amorphous SiO2 with 4.1 OH/nm², reaction MoOF4 → MoOF3* + F* (opening one of the surface's Si-O bonds), supercell area 1.45 nm², p_gas = 10 Pa
functional: transition-state theory on ωB97M-V//r2SCAN+rVV10
remark: r2SCAN+rVV10 missed its lab check on sticking probabilities; one patch of a glass that a learned potential made; the product can fall back, so it assumes a further step that takes 1 s; the slab has a lower form; with estimated vibrations
log10 of the site-normalised net rate (s⁻¹) at 150 °C, parallel reactions not considered: 1.7
log10 of the site-normalised net rate (s⁻¹) at 250 °C, parallel reactions not considered: 0.2
log10 of the site-normalised net rate (s⁻¹) at 350 °C, parallel reactions not considered: -2.0
log10 of the site-normalised net rate (s⁻¹) at 450 °C, parallel reactions not considered: -3.7

a free-standing (112) film of 6 cation layers cut from anatase (I41/amd) TiO2, bare
functional: r2SCAN+rVV10
remark: not checked against measurements
ECoN in cation layer 1 from the surface (mean of both sides): 4.2
ECoN in cation layer 2 from the surface (mean of both sides): 5.9
ECoN in cation layer 3 from the surface (mean of both sides): 5.9

gaseous Ir(CO)(PH3), name: carbonyl(phosphine)iridium
functional: ωB97M-V//ωB97X-D3(BJ)
remark: not checked against measurements; unsure, as CCSD(T) disagrees; includes a large, rough spin-orbit shift
vertical electron affinity: 0.42 eV
adiabatic electron affinity: 0.86 eV

gas-phase oxidative addition Rh(MeCp) + HCl → RhH(MeCp)Cl
functional: ωB97X-D3(BJ)
r_Cl–H (broken bond, product geometry): 2.67 Å
Cl–H Mayer bond order in the product (broken bond): 0.03
length of the newly formed Rh–Cl bond in the product: 2.26 Å
Mayer bond index for the Rh-Cl bond formed in the product: 0.87
length of the newly formed Rh–H bond in the product: 1.55 Å
Mayer bond index for the Rh-H bond formed in the product: 0.91

cyclo[CH2CH2CH2CH2CH2CH2] adsorbed on Si-terminated C54-TiSi2(111)
functional: detailed balance with unit sticking on rev-vdW-DF2
remark: this method missed its lab check on binding energies
lg(k_des/s⁻¹) at T = 200 °C: 11.0
lg(k_des/s⁻¹) at T = 300 °C: 11.7
lg(k_des/s⁻¹) at T = 400 °C: 12.1

Hf-on-Ga substitutional defect near the amorphous Al2O3/amorphous InGaZnO4 heterointerface, distance from interface 1 into the amorphous InGaZnO4: 3.8 Å
functional: HSE06
remark: one site in one model; shallow levels aren't counted; includes a wider rearrangement of the stack
charge state stable throughout the band gap of amorphous InGaZnO4: 1 e

adlayer of TaCp on Al-terminated Al3Ta(110), slab area 1.4 × 10⁻¹⁴ cm² per cell
functional: r2SCAN+rVV10//rev-vdW-DF2
remark: not checked against measurements; may be too high, as it was run without spin
mean energy of formation per adsorbate from Ta(s), CH4(g) and H2(g) at 0.7 per nm²: 5.60 eV
mean energy of formation per adsorbate from Ta(s), CH4(g) and H2(g) at 1.4 per nm²: 5.19 eV
mean energy of formation per adsorbate from Ta(s), CH4(g) and H2(g) at 2.9 per nm²: 5.26 eV
mean energy of formation per adsorbate from Ta(s), CH4(g) and H2(g) at 4.3 per nm²: 5.68 eV

*SiIN(CH3)2 → *N(CH3)2 + *SiI on the Si-terminated (112) facet of tetragonal-phase WSi2
functional: r2SCAN+rVV10//rev-vdW-DF2
remark: the same calculation in rev-vdW-DF2 missed its lab check
forward barrier Ea,fwd, referenced to the adsorbed reactant: 0.10 eV